r2SCAN+rVV10 run on Cs2 I7 Pb2 Rb1 in #139 finished: average QTAIM charge of Cs = 0.85 e, average QTAIM charge of Rb = 0.90 e, average QTAIM charge of Pb = 0.98 e, average QTAIM charge of I = -0.65 e
DFT-r2SCAN run on Ag3 Cu3 P2 S8 in #1 finished: average QTAIM charge of Ag = 0.46 e, average QTAIM charge of Cu = 0.57 e, average QTAIM charge of P = 1.35 e, average QTAIM charge of S = -0.72 e
r2SCAN+rVV10 run on CuSH in P21 finished: average QTAIM charge of Cu = 0.47 e, average QTAIM charge of H = 0.02 e, average QTAIM charge of S = -0.49 e
DFT-r2SCAN run on Co4 Ga1 Mn15 in #123 finished: average QTAIM charge of Mn = 0.18 e, average QTAIM charge of Co = -0.54 e, average QTAIM charge of Ga = -0.51 e